With DFT-r2SCAN, we obtain for an O atom (bonded to 1 In, 2 Ga and 1 Zn; 2.57 Å from the defect) at an O vacancy (charge +2; the missing O was bonded to 1 In, 1 Ga and 2 Zn; nearest metals In at 2.3 Å, Zn at 2.4 Å, Zn at 2.5 Å, Ga at 2.8 Å and Zn at 3.4 Å) in low-density amorphous InGaZnO4 (5.24 g/cm³) (remark: not checked against measurements; a learned potential made the glass; without the cell's charged background, about 0.2 eV higher per unit of positive charge; with the core hole its sign may differ) an initial-state O 1s binding-energy shift (relative to its element's mean in the defect-free film) of 1.29 eV and an initial-state O 1s binding-energy shift (relative to the same atom without the defect) of 0.28 eV.